Calculated properties

ScPd6Si2 (P-62m) by PET-MAD-S 1.6 (machine-learned potential) => second-order elastic constant C44 63.24 GPa, Poisson's ratio (Voigt–Reuss–Hill average) 0.391, speed of sound (longitudinal, polycrystalline) 4.669 km s⁻¹, vt (polycrystal) 1.973 km s⁻¹, θD from elastic constants 269.6 K